Computed values

Within r²SCAN, Ir1 Mo1 V2 Zr2 (No. 63) is found to have a near-Fermi-level density of states (DOS, window half-width ≈ 0.4 eV) of 0.796 states/eV per atom and a formation energy referenced to the P63/mmc phases of Zr2V3Ir and Zr2Mo3Ir of -25.86 meV atom⁻¹.

Pt on a lattice site in rhombohedral antimony (No. 166) (substitution level 1/32) was studied in HISS, where its near-Fermi-level density of states (DOS, window half-width ≈ 0.4 eV) equals 0.243 states/eV per atom.

A neutral vacancy on the Co sublattice in Ag3 Co2 Cu1 Sn2 (No. 166) (32 atoms per supercell) was studied in r²SCAN, where its near-Fermi-level density of states (DOS, window half-width ≈ 0.4 eV) equals 0.439 states/eV per atom, its spin polarization near EF equals -31.78 % and its largest local spin magnetic moment μ_spin equals 1.584 μB.

Ge3 Hf4 Mo1 (No. 15) was studied in HSE06, where its near-Fermi-level density of states (DOS, window half-width ≈ 0.4 eV) equals 0.357 states/eV per atom.

Within r2SCAN+D3(BJ)+SOC, I substituting for Se in TaMo3S6Se2 (P-6m2) (1 in 8) is found to have a near-Fermi-level density of states (DOS, window half-width ≈ 0.4 eV) of 0.154 states/eV per atom.

A neutral interstitial C atom in Ga3 Rh4 Sc1 (No. 47) (32 atoms per supercell) was studied in PBEsol, where its near-Fermi-level density of states (DOS, window half-width ≈ 0.4 eV) equals 0.332 states/eV per atom.

Mn substituting for Ti (site 1 of 2) in Ti4ZnInO2 (P-6m2) (1 in 16) was studied in HSE06 (remark: doubtful: the cells may be in different spin or electronic states, so their differences needn't come from the stated change), where its near-Fermi-level density of states (DOS, window half-width ≈ 0.4 eV) equals 0.315 states/eV per atom.

Si substituting for P (site 2 of 3) in In6N2P3Sb (Pm) (1 in 6) was studied in HSE06, where its near-Fermi-level density of states (DOS, window half-width ≈ 0.4 eV) equals 0.129 states/eV per atom.

Within HSE06, Ru substituting for Sn in L12 Ni3Sn (substitution level 1/8) is found to have a near-Fermi-level density of states (DOS, window half-width ≈ 0.4 eV) of 0.230 states/eV per atom, a spin polarization near EF of 19.75 %, a total magnetization of the cell of 12.4 μB and a largest local spin magnetic moment μ_spin of 2.240 μB.

Within r²SCAN, Ag1 Al2 Co2 (No. 139) is found to have a near-Fermi-level density of states (DOS, window half-width ≈ 0.4 eV) of 0.577 states/eV per atom, a spin polarization near EF of -49.94 % and a largest local spin magnetic moment μ_spin of 1.453 μB.

P substituting for Se in Cu2 Ge1 Pd1 Se4 (No. 121) (substitution level 1/16) was studied in BEEF-vdW, where its near-Fermi-level density of states (DOS, window half-width ≈ 0.4 eV) equals 0.556 states/eV per atom.

Si substituting for Cu in Cu2GeS3 (Imm2) (25% Si) was studied in HSE06, where its near-Fermi-level density of states (DOS, window half-width ≈ 0.4 eV) equals 0.220 states/eV per atom.

Within HSEsol, a neutral vacancy on the Ni sublattice (site 2 of 4) in Al6 Co1 Ni4 Rh1 (No. 25) (24 atoms per supercell) is found to have a near-Fermi-level density of states (DOS, window half-width ≈ 0.4 eV) of 0.215 states/eV per atom, a spin polarization near EF of 16.76 %, a total magnetization of the cell of 3.903 μB and a largest local spin magnetic moment μ_spin of 1.455 μB.

La1 P2 Rh2 (No. 67) was studied in optB88-vdW, where its near-Fermi-level density of states (DOS, window half-width ≈ 0.4 eV) equals 0.523 states/eV per atom.

Cl substituting for Se (site 3 of 4) in Mo3 Se8 Ta1 (No. 25) (substitution level 1/16) was studied in GFN1-xTB (tight binding) (remark: doubtful: the cells may differ in a second way, such as a distortion that only some of them made, so their differences needn't come from the stated change), where its near-Fermi-level density of states (DOS, window half-width ≈ 0.4 eV) equals 0.314 states/eV per atom.

A neutral C vacancy (next to 6 Nb) in Nb3CrAl2C2 (P3m1) (32-atom cell) was studied in HSE12, where its near-Fermi-level density of states (DOS, window half-width ≈ 0.4 eV) equals 0.277 states/eV per atom.

A neutral Pt-on-Y antisite in Pt2 Rh1 Y1 (No. 123) (32 atoms per supercell) was studied in r2SCAN+SOC, where its near-Fermi-level density of states (DOS, window half-width ≈ 0.4 eV) equals 0.846 states/eV per atom.

A neutral vacancy on the Ni sublattice (site 2 of 8) in γ-Ni31Si12 (43 atoms per supercell) was studied in PBEsol, where its near-Fermi-level density of states (DOS, window half-width ≈ 0.4 eV) equals 0.678 states/eV per atom.

Cl substituting for S (5-fold site) in Cu1 Rb1 S3 U1 (No. 63) (substitution level 1/18) was studied in LDA, where its near-Fermi-level density of states (DOS, window half-width ≈ 0.4 eV) equals 1.074 states/eV per atom, its spin polarization near EF equals 96.02 %, its total magnetization of the cell equals 13 μB and its largest local spin magnetic moment μ_spin equals 1.941 μB.

Within HSE06, P substituting for N in Ir1 La1 N1 Si1 (No. 129) (substitution level 1/8) is found to have a near-Fermi-level density of states (DOS, window half-width ≈ 0.4 eV) of 0.185 states/eV per atom.

Cu2CdAlTe4 (Fmm2) was studied in LDA, where its near-Fermi-level density of states (DOS, window half-width ≈ 0.4 eV) equals 0.505 states/eV per atom.

Within LDA, Mo substituting for Mn in YMn2Si2 (I4/mmm) (1 in 10) is found to have a near-Fermi-level density of states (DOS, window half-width ≈ 0.4 eV) of 0.655 states/eV per atom, a spin polarization near EF of -2.57 %, a total magnetization of the cell of 14.87 μB and a largest local spin magnetic moment μ_spin of 1.794 μB.

Within PBEsol, a neutral Y-on-Mg antisite in Ga2 Mg3 Pt1 Y3 (No. 157) (27 atoms per supercell) is found to have a near-Fermi-level density of states (DOS, window half-width ≈ 0.4 eV) of 0.664 states/eV per atom.

Within LDA, a neutral Te vacancy (5-fold site) in Pd2SnTe3Se3 (Cm) (27-atom cell) is found to have a near-Fermi-level density of states (DOS, window half-width ≈ 0.4 eV) of 0.488 states/eV per atom.